compound & space group & functional & DOS within ~0.2 eV of E$_F$ [states/eV per atom] \\
\hline
Nb$_2$Mo$_3$N$_5$ & #187 & DFT-PBEsol & 0.411 \\